| compound | symmetry | method | result |
|---|---|---|---|
| ordered Na0.5Li0.5TlCl4 | I-4 | r2SCAN+rVV10 | electrons per atom (filled shells, Tl 6s) 1.0; band centre from the valence band top (filled shells, Tl 6s) -5.71 eV; electrons per atom (filled shells, Tl 6p) 1.3; electrons per atom (filled shells, Cl 3p) 5.5; band centre from the valence band top (filled shells, Cl 3p) -1.18 eV |
| CrSi2-type tantalum digermanide | - | r²SCAN | electrons per atom (filled shells, Ta 5d) 4.2; band centre from the Fermi level (filled shells, Ta 5d) -2.91 eV; electrons per atom (filled shells, Ge 4s) 1.3; band centre from the Fermi level (filled shells, Ge 4s) -9.07 eV; electrons per atom (filled shells, Ge 4p) 2.7; band centre from the Fermi level (filled shells, Ge 4p) -4.37 eV |
| Tl2MgRh3F12 | R-3m | r²SCAN | electrons per atom (filled shells, Tl 6s) 1.9; band centre from the Fermi level (filled shells, Tl 6s) -5.02 eV; electrons per atom (filled shells, Tl 6p) 0.3; band centre from the Fermi level (filled shells, Tl 6p) -5.69 eV; electrons per atom (filled shells, Rh 4d) 7.2; band centre from the Fermi level (filled shells, Rh 4d) -2.93 eV |
| Y3Ir4Sn4 | Immm | r²SCAN | electrons per atom (filled shells, Y 4d) 2.0; band centre from the Fermi level (filled shells, Y 4d) -2.52 eV; electrons per atom (filled shells, Ir 5d) 8.2; band centre from the Fermi level (filled shells, Ir 5d) -2.44 eV; electrons per atom (filled shells, Sn 5s) 1.3; band centre from the Fermi level (filled shells, Sn 5s) -8.28 eV |
| RhPdGe | F-43m | r²SCAN | electrons per atom (filled shells, Rh 4d) 8.4; band centre from the Fermi level (filled shells, Rh 4d) -2.26 eV; electrons per atom (filled shells, Pd 4d) 9.3; band centre from the Fermi level (filled shells, Pd 4d) -3.34 eV; electrons per atom (filled shells, Ge 4s) 1.4; band centre from the Fermi level (filled shells, Ge 4s) -9.48 eV |
| Al2TiCl8 | P21/c | r2SCAN+U+rVV10 | electrons per atom (filled shells, Al 3p) 1.4; electrons per atom (filled shells, Ti 3d) 2.6; band centre from the valence band top (filled shells, Ti 3d) -1.14 eV; electrons per atom (filled shells, Cl 3p) 5.4; band centre from the valence band top (filled shells, Cl 3p) -3.96 eV |
| Au8In2Sb | P-1 | r²SCAN | electrons per atom (filled shells, Sb 5s) 1.8; band centre from the Fermi level (filled shells, Sb 5s) -9.46 eV; electrons per atom (filled shells, Sb 5p) 3.5; band centre from the Fermi level (filled shells, Sb 5p) -3.90 eV |
| BaCuInSn2 | Imm2 | r²SCAN | electrons per atom (filled shells, In 5p) 2.2; band centre from the Fermi level (filled shells, In 5p) -3.05 eV; electrons per atom (filled shells, Sn 5s) 1.5; band centre from the Fermi level (filled shells, Sn 5s) -7.24 eV; electrons per atom (filled shells, Sn 5p) 3.0; band centre from the Fermi level (filled shells, Sn 5p) -2.76 eV |
| C15H14BrNO2 | P-1 | r2SCAN+rVV10 | electrons per atom (filled shells, C 2p) 2.8; band centre from the valence band top (filled shells, C 2p) -5.20 eV; electrons per atom (filled shells, H 1s) 0.7; band centre from the valence band top (filled shells, H 1s) -6.04 eV; electrons per atom (filled shells, O 2p) 4.4; band centre from the valence band top (filled shells, O 2p) -4.17 eV |
| EuRh2As2 | I4/mmm | r²SCAN | electrons per atom (filled shells, Eu 5d) 1.7; electrons per atom (filled shells, Eu 4f) 6.8; band centre from the Fermi level (filled shells, Eu 4f) -0.59 eV; electrons per atom (filled shells, Rh 4d) 8.2; band centre from the Fermi level (filled shells, Rh 4d) -3.37 eV; electrons per atom (filled shells, As 4s) 1.5 |
| Cs5TlCl6 | C2/m | r2SCAN+rVV10 | electrons per atom (filled shells, Cs 5p) 6.0; band centre from the valence band top (filled shells, Cs 5p) -6.48 eV; electrons per atom (filled shells, Tl 6s) 1.9; band centre from the valence band top (filled shells, Tl 6s) -2.88 eV; electrons per atom (filled shells, Tl 6p) 0.7; electrons per atom (filled shells, Cl 3p) 5.8 |
| AcInSe3 | C2/m | r2SCAN+rVV10 | electrons per atom (filled shells, In 5s) 1.0; band centre from the valence band top (filled shells, In 5s) -5.98 eV; electrons per atom (filled shells, In 5p) 1.6; electrons per atom (filled shells, Ac 6d) 1.7; electrons per atom (filled shells, Ac 5f) 0.4; band centre from the valence band top (filled shells, Ac 5f) -2.67 eV |